With r2SCAN+rVV10, we obtain for a-Ge25Sb16Se59 (remark: a learned potential made the glass) a mean Born charge (Ge) of 2.37 e, a mean Born charge (Sb) of 2.53 e and a mean Born charge (Se) of -1.70 e.